Formula & Space group & System & Functional & Result \\
\hline
tetragonal Rh₂B & #136 & - & HSE06 & V/N 12 Å³ per atom \\
orthorhombic Cs₂TiTe₃ & #63 & - & r2SCAN+rVV10 & bulk modulus K 18 GPa \\
rhombohedral ScSbSe₃ & #160 & temperature: 600, bands: hse06, carriers: electrons, doping: 19 & AMSET without the carriers' screening of phonons (r2SCAN's bands fitted to HSE06's, with spin-orbit coupling) & thermoelectric power from AMSET for 10¹⁹ electrons/cm³ at 600 K -320 μV/K; n-type PF_max at 600 K calculated with AMSET 5.7 μW/(cm K²); maximum n-type power factor along the best axis at 600 K (AMSET) 9.0 μW/(cm K²); AMSET n-type PF_best/PF_worst at 600 K and the optimal doping for the best axis 1.1; peak n-type ZT at 600 K with an assumed lattice thermal conductivity 0.21 \\
cubic Cu₃Ga & #221 & - & r2SCAN, from the optical spectrum & conduction-electron plasma energy 8.95 eV \\